Calculations on B2 nickel monoaluminide (+1% uniaxial strain along [111]) with PET-OMAD-S (machine-learned potential) (remark: without LO-TO splitting) yield a highest phonon wavenumber at q = 0 (without LO–TO splitting) of 299 cm⁻¹.
With PET-MAD-S 1.6 (machine-learned potential), we obtain for Ca2Mg2HfScGe4 (Amm2) (+0.8% biaxial strain in the (001) plane) a V/N of 21 Å3/atom.
Calculations on VNbC2 (P4/mmm) with DFT-PBE yield a density of states within about 0.2 eV of the Fermi energy of 0.526 states/eV per atom, a mean Fermi velocity ⟨vF⟩ of 4.974 10⁵ m/s, a Voigt–Reuss–Hill shear modulus of 204.4 GPa, an isotropic Young's modulus in the Voigt–Reuss–Hill (VRH) scheme of 498.4 GPa, a C11 of 558.3 GPa and a C12 of 208.1 GPa.
With PET-OMat-S (machine-learned potential), we obtain for SnGe4Se5 (R3m) a lowest optical phonon frequency at Γ (imaginary shown as negative) of 35.39 cm⁻¹.
With GW (G₀W₀@PBE), we obtain for B1 rubidium chloride (-1.5% biaxial strain in the (001) plane) a theoretical energy gap of 7.8 eV. When unstrained RbCl (rocksalt, Fm-3m) is measured, the band gap is 8.2 eV (80 K, direct, Γ15(3/2)-Γ1 interband threshold, optical absorption).
Calculations on La2AuZn (P4/mmm) with PET-OMat-S (machine-learned potential) yield a formation energy per atom of -0.6 eV/atom.
Calculations on Sn2SbVO6 (Amm2) (on the lattice of Sn2SbNbO6) with rev-vdW-DF2 (remark: doubtful) yield an electron effective mass of 0.49 m₀.
Calculations on Hf4CN3 (Cmmm) with DFT-PBEsol yield a formation energy per atom of -1.8 eV/atom.
With MACE-MPA-0 (machine-learned potential), we obtain for Ge3N2O3 (Cmc21) a V/N of 11 Å3/atom.
With DFT-PBE, we obtain for a two-dimensional (2D) nanosheet of MoReSe4 a cell parameter a of 3.247 Å, a b-axis lattice constant of 5.783 Å, an average nearest-neighbour interatomic distance of 2.523 Å and a height difference Δz between the highest and lowest atoms of 3.577 Å.
With DFT-PBEsol, we obtain for Hf2Zr3O10 (C2/m) (+4.5% shear strain between [001] and [010]) an electron effective mass of 0.82 m₀.
With DFT (r2SCAN), we obtain for Li2Sn2O5 (Ccc2) (remark: doubtful: it includes the strain energy of another functional's geometry) a formation energy per atom of -1.8 eV/atom.
With PET-OMat-S (machine-learned potential), we obtain for Pd3Fe (C2/m) a V/N of 14 Å3/atom.
Calculations on CuInW2O8 (P2) with DFT-PBEsol yield a formation energy per atom of -1.8 eV/atom.
With SevenNet-l3i5+D3(BJ) (machine-learned potential), we obtain for GaAlAs2 (P3m1) a B0 of 67 GPa.
With DFT-PBE, we obtain for TaSiC2 (P3m1) (P3m1 order with 38% unlike pairs) a relative energy taking the P3m1 atomic ordering with 25% unlike-species pairs as zero of 47.59 meV/atom.
With DFT (LDA), we obtain for Cu (Fm-3m) (at 9 GPa) a density of states within about 0.2 eV of the Fermi energy of 0.277 states/eV per atom, a mean Fermi velocity ⟨vF⟩ of 11.48 10⁵ m/s and a H − H_hcp of -12.00 meV/atom.
Calculations on SrMg2P2 (P-3m1) (on the lattice of SrMg2As2) with DFT-PBEsol yield a theoretical minimum direct band gap of 1.659 eV.
With SevenNet-0+D3(BJ) (machine-learned potential), we obtain for HfPtS4 (P2/m) (+0.75% biaxial strain in the (100) plane) (remark: without LO-TO splitting) a highest phonon wavenumber at q = 0 (without LO–TO splitting) of 338 cm⁻¹.
Calculations on La2FeAlO6 (I4/m) (+3% biaxial strain in the (110) plane, other dimensions held) with DFT-PBE (remark: doubtful: the cells may be in different spin or electronic states, so their differences needn't come from the stated change) yield an average nearest-neighbour interatomic distance of 2.059 Å, a shortest center-to-vertex distance in the Fe coordination polyhedron of 2.019 Å and a distance from Fe to its farthest first-shell neighbor of 2.079 Å.
Calculations on Cd5S2SeTe2 (I-4m2) (-1.2% uniaxial strain along [001]) with PBE+D3(BJ) yield a theoretical energy gap of 0.4 eV.
Calculations on a two-dimensional (2D) nanosheet of Mo2SeS3 (+0.8% uniaxial strain along a shortest lattice vector) with DFT-PBEsol yield a direction-averaged hole mass mh (harmonic mean) of 0.586 m₀, an energy difference ΔE with respect to the unstrained lattice of 0.631 meV/atom and a uniaxial stress (tension positive) of 0.990 N/m.
Calculations on Hf2SnGeO8 (Immm) (-2.4% biaxial strain in the (001) plane) with DFT-PBE yield a V/N of 12 Å3/atom.
Calculations on ZrTa2W3C6 (Cm) (-1.6% uniaxial strain along [010]) with PET-OMat-S (machine-learned potential) yield a V/N of 11 Å3/atom.